BaH$_{2}$Br$_{4}$ (space group Fdd2)
functional: HSE06 hybrid DFT
calculated least direct gap: 5.46 eV
calculated band gap with spin-orbit coupling: 5.38 eV

SrCaAsBr (space group R3m)
functional: r2SCAN+rVV10
electrons per atom (filled shells, As 4s): 1.8
band centre from the valence band top (filled shells, As 4s): -8.89 eV
electrons per atom (filled shells, As 4p): 5.0
band centre from the valence band top (filled shells, As 4p): -0.76 eV
electrons per atom (filled shells, Br 4p): 5.7
band centre from the valence band top (filled shells, Br 4p): -4.55 eV

CsCeCl$_{4}$ (space group Cmcm)
functional: r2SCAN+U
electrons per atom (filled shells, Cs 5p): 6.0
band centre from the valence band top (filled shells, Cs 5p): -7.56 eV
electrons per atom (filled shells, Ce 5d): 1.5
electrons per atom (filled shells, Ce 4f): 1.2
band centre from the valence band top (filled shells, Ce 4f): -0.19 eV
electrons per atom (filled shells, Cl 3p): 5.5

TiNiRuAl (space group F$\bar{4}$3m)
functional: r2SCAN meta-GGA
remark: metallic, and in good metals electrons carry most of the heat
electronic thermal conductivity by Wiedemann Franz at 300 K: 36 W/(m K)
bulk over shear modulus: 2.21
longitudinal sound speed: 6.56 km/s
transverse sound speed: 3.48 km/s
mean sound speed: 3.89 km/s
Debye temperature: 490 K
minimum lattice thermal conductivity: 1.3 W/(m K)